1. Ga(H<sub>2</sub>NSO<sub>3</sub>)(H<sub>2</sub>O)<sub>5</sub>²⁺ (aq), octahedral, singlet, ligand bound by 1 sulfuryl O; ligand, in any protonation state: sulfamate: ωB97M-V/SMD//B3LYP-D4 with no outer waters IAO charge on Ga 1.39 e, H<sub>2</sub>NSO<sub>3</sub> ligand charge (IAO) -0.54 e, mean IAO charge of the aqua ligands 0.23 e, maximum hydrogen IAO charge 0.458 e
2. near-interface Al dangling bond with three N back bonds for Si<sub>3</sub>N<sub>4</sub> on polar-oriented Al<sub>0.25</sub>Ga<sub>0.75</sub>N, 0.7 Å into the Al0.25Ga0.75N from interface 1, the metal face, (0001), of Al0.25Ga0.75N against Si3N4, total charge 0, reaction: Al• + H2 → Al-H + H: LC-ωPBE (remark: one path at one site in one model; the H2 is bound to the site; the released atom ends up bonded, not free; not checked against measurements) initial-state energy relative to the isolated neutral dangling bond and gas-phase H<sub>2</sub> 0.61 eV, ΔE<sub>TS</sub> vs. DB⁰ + H<sub>2</sub>(g) 1.10 eV, formation energy of the final state from the neutral dangling bond and gas-phase H<sub>2</sub> -0.17 eV, asymptotic reaction energy (separated reactants to separated products) 0.78 eV
3. monoclinic ZrO<sub>2</sub>, Ag replacing Zr (AgZr), most stable geometry for each charge state: DD-r2SCAN (remark: not checked against measurements) trap level E<sub>t</sub> − E<sub>v</sub> (2-/3-) 3.23 eV, rate of change with pressure of E<sub>T</sub> − E<sub>V</sub> for the (-2/-3) level 38 meV/GPa, shift per unit pressure of the (-2/-3) trap depth measured from the conduction band edge, E<sub>C</sub> − E<sub>T</sub> -37 meV/GPa
4. β-Ga<sub>2</sub>O<sub>3</sub>, N replacing O (NO), oxygen site having 4 gallium neighbours, mean distance 2.01 Å, excess of spin-up over spin-down worth 1 μB at charge 0 and 0 μB at charge -1, charge 0 relaxed to a metastable form: DD-r2SCAN (remark: the host also self-traps holes; such barriers missed their lab check, and real ones can be far lower) Marcus activation energy for hole capture by the defect in charge state -1 0.16 eV
5. isolated neutral Ar–Lu atom pair, collision treated classically, repulsive wall only, lowest state found, as a function of relative translational energy: scalar-relativistic MP2 (remark: not checked against measurements; less sure, as one determinant describes the pair poorly) momentum transfer cross-section σ<sub>mt</sub> at a collision energy of 100 eV 4.26 Å², momentum transfer cross-section σ<sub>mt</sub> at a collision energy of 300 eV 2.56 Å², momentum transfer cross-section σ<sub>mt</sub> at a collision energy of 1000 eV 1.36 Å²
6. GaF<sub>3</sub>(01-12) surface at its five-coordinated site, reaction Ga(acac)3* → Ga vacancy + Ga(acac)3(g) at a top Ga atom (originally bonded to 5 F), simulation cell with a 2.01 nm² cross-section parallel to the surface: ωB97M-V//r2SCAN+rVV10 (remark: not checked against measurements; a state may be metastable) energy cost of releasing the etch product from the surface into the gas phase 3.58 eV
7. CH<sub>2</sub>OH* dissociation to CHOH* + H* on the Ti<sub>5</sub>Si<sub>3</sub>(0001) surface exposing both Si and Ti: optB88-vdW//rev-vdW-DF2 (remark: the same calculation in rev-vdW-DF2 missed its lab check; the program warned about an electronic state; the barrier may be too low, as DFT didn't follow the whole path) activation energy (E<sub>a</sub>) relative to the adsorbed reactant state 1.03 eV
8. gas-phase reaction C6H5NH2 + Si(OCH3)(OSiH3)3 → CH3OH + Si(OSiH3)3(NHC6H5), second reactant: a molecular model of a methoxy group; surface modeled: silica: transition-state theory with Eckart tunneling on ωB97M-V//ωB97X-D3(BJ) (remark: not checked against measurements) base-10 logarithm of the limiting high-pressure rate constant k<sub>∞</sub> in cm³ molecule⁻¹ s⁻¹ at 100 °C -36.1, base-10 logarithm of the limiting high-pressure rate constant k<sub>∞</sub> in cm³ molecule⁻¹ s⁻¹ at 200 °C -32.3, base-10 logarithm of the limiting high-pressure rate constant k<sub>∞</sub> in cm³ molecule⁻¹ s⁻¹ at 300 °C -29.8, base-10 logarithm of the limiting high-pressure rate constant k<sub>∞</sub> in cm³ molecule⁻¹ s⁻¹ at 400 °C -28.0
9. aqueous conversion of [Si(C4H4O6)(OH)3]⁻ (trigonal bipyramidal, singlet, ligand bound by 1 alcohol O and 1 carboxyl O, protonated at alcohol O and carboxyl O) to [Si(C4H3O6)(OH)2]⁻ (tetrahedral, singlet, ligand bound by 1 alcohol O and 1 carboxyl O, protonated at alcohol O), balanced by liquid water; ligand, in any protonation state: L-tartrate: LC-ωPBE-D3(BJ)/SMD//B3LYP-D4 with no outer waters (remark: not checked against measurements) standard Gibbs free energy change at 25 °C 17.5 kJ/mol
10. non-crystalline SiO<sub>2</sub> carrying 4.1 OH per nm² of surface, N atom (in C8H26N4Zr; bonded to 2 C and Zr; one of 2 alike) of reacted Zr(NMe2)4 (turned into C8H26N4Zr (with H2 from the slab, on O)), θ = 0.69 nm⁻²: PBEsol ΔSCF on r2SCAN+rVV10 geometries (remark: not checked against measurements; one small patch, and a learned potential made the glass; the surface is metastable, as it has a lower form; other products may be lower) core-level shift (CLS) of N 1s relative to N with 2 C and one Zr as bonded neighbours in the isolated Zr(NMe2)4 molecule 0.47 eV
11. low-density amorphous InGaZnO<sub>4</sub> (5.24 g/cm³), Ga atom (neighbours O at 1.79, 1.81 and 1.85 Å; H at 1.69 Å; nearest metal Ga at 3.02 Å; 1.69 Å from the defect) at an O vacancy holding one H (charge -1; as H on metal; the missing O was bonded to 2 Ga and 1 Zn; nearest metals Ga at 1.7 Å, Ga at 1.8 Å, Zn at 3.1 Å, Zn at 3.3 Å and In at 3.4 Å): HSE06 ΔSCF on r2SCAN geometries (remark: not checked against measurements; a learned potential made the glass; metals trap two of the electrons, and in HSE06 such forms are almost never as stable as charge +1; without the cell's charged background, about 0.2 eV higher per unit of positive charge) E<sub>B</sub>(Ga 2p) − ⟨E<sub>B</sub>(Ga 2p, defect-free film)⟩ 0.00 eV
12. bare Si(100), with buckled dimers (p(2×2)), band of the symmetric C-H stretch of CH3 bonded to N (the lower in wavenumber of 2 such; 3 modes per cell) at the reacting site after the step Hf(NEtMe)4 → Hf(NEtMe)3* + NEtMe*, 1.2 nm² cell: rev-vdW-DF2 (remark: the product may have lower forms) mean bond length ⟨r⟩ of the stretching bonds 1.110 Å
13. one rhenium atom on free-standing monolayer 1H-MoS<sub>2</sub> with a vacancy of one molybdenum and all its six sulfur neighbours: r2SCAN+rVV10 (remark: this method missed its lab check; includes a lasting relaxation of the sheet; the empty opening is metastable) saddle-point energy for Re permeation through the sheet, relative to bulk Re 0.56 eV, energy at the top of the pass-through path measured from the adatom state on the pristine monolayer -5.70 eV
14. a free-standing (010) film of 6 cation layers cut from polar orthorhombic (Pca21) HfO2, polar axis c, with 2 HCl taken up on each face per 26 Å² cell: HSE06 on r2SCAN+rVV10 geometries (remark: not checked against measurements; sensitive to the arrangement of H; the k-mesh can miss a band edge) mean IE of the two faces 8.61 eV, electron affinity referenced to the mean vacuum level of the two surfaces 3.41 eV, theoretical E<sub>gap</sub> (counting any surface states) 5.2 eV
15. bare tungsten(110), reaction HfCl4 → HfCl3* + Cl* at a full inhibitor layer of trichloro(propyl)silane (bound by Si(nPr)Cl3 → SiC3H7* + 3 Cl*; 1.3 per nm²), cell footprint 1.48 nm²: rev-vdW-DF2//r2SCAN+rVV10 (remark: not checked against measurements; the inhibitors move aside, over an unknown barrier) ΔE, separated reactants → adsorbed products -1.98 eV
16. a 6-atom W cluster on monolayer WSe2, unreacted with the surface: rev-vdW-DF2 (remark: the same calculation in r2SCAN+rVV10 missed its lab check) energy of the heaped or upright form less the flat-lying form -2.75 eV